Calculated properties

We ran optB88-vdW//rev-vdW-DF2 on an adlayer of atomic C on Al-terminated NiAl(100) (1.0 nm² cell) (remark: not checked against measurements) and found that its adsorbate formation energy averaged over the layer, 1.0 nm⁻², with chemical potentials set by CH4(g) and H2(g) is 0.96 eV, its adsorbate formation energy averaged over the layer, 4.0 nm⁻², with chemical potentials set by CH4(g) and H2(g) is 1.27 eV, its adsorbate formation energy averaged over the layer, 6.0 nm⁻², with chemical potentials set by CH4(g) and H2(g) is 1.49 eV, its adsorbate formation energy averaged over the layer, 8.0 nm⁻², with chemical potentials set by CH4(g) and H2(g) is 1.58 eV and its adsorbate formation energy averaged over the layer, 12.1 nm⁻², with chemical potentials set by CH4(g) and H2(g) is 2.18 eV. When a CN overlayer on the Si-terminated (011) face of PtSi (b < a < c axis setting) (surface cell area 1.58 nm²) is calculated with RPBE//rev-vdW-DF2 (remark: not checked against measurements), the adlayer formation energy per adsorbate at 0.6 nm⁻², from CH4(g), NH3(g) and H2(g) is 2.49 eV, the adlayer formation energy per adsorbate at 2.5 nm⁻², from CH4(g), NH3(g) and H2(g) is 2.56 eV, the adlayer formation energy per adsorbate at 5.1 nm⁻², from CH4(g), NH3(g) and H2(g) is 2.64 eV and the adlayer formation energy per adsorbate at 10.1 nm⁻², from CH4(g), NH3(g) and H2(g) is 3.38 eV.